Simulation summary

Ti2ZnGa3 (space group Cmmm, orthorhombic) / HSE / bulk modulus 118 GPa